Formula; Space group; System; Theory; Remark; Result
tetragonal TaAl2Cu intermetallic; P4/mmm; -; SevenNet-l3i5 (machine-learned potential); -; bulk modulus 148 GPa
tetragonal Hf2Ti2C3 (hafnium titanium carbide); I4/mmm; on the lattice of Hf2Mo2C3; DFT-PBEsol; -; "resistivity from phonons at 300 K (in the basal plane) 44.10 μΩ cm; resistivity from phonons at 300 K (along c) 34.13 μΩ cm; electron-phonon coupling constant λ 0.269; electrons' mean free path at 300 K 6.834 nm"
orthorhombic YGaTe3 (yttrium gallium telluride); Cmc2_1; -; BEEF-vdW; -; volume 36.9 Å³/atom
MnCoSe2; P-4m2; -; rVV10; doubtful; energy of formation -0.27 eV/atom